When an In atom (bonded to 5 O; 3.97 Å from the defect) at an O vacancy holding one H (charge -1; as H on metal; the missing O was bonded to 1 In, 1 Ga and 1 Zn; nearest metals In at 1.9 Å, Ga at 2.1 Å, Zn at 2.1 Å, Ga at 2.8 Å and Ga at 3.2 Å) in non-crystalline InGaZnO4 is calculated with DFT-r2SCAN (remark: not checked against measurements; a learned potential made the glass; it may ionize in a larger cell; metals trap two of the electrons, and in HSE06 such forms are almost never as stable as charge +1; without the cell's charged background, about 0.2 eV higher per unit of positive charge; with the core hole its sign may differ), the initial-state In 1s binding-energy shift (relative to its element's mean in the defect-free film) is 0.19 eV and the initial-state In 1s binding-energy shift (relative to the same atom without the defect) is -0.08 eV.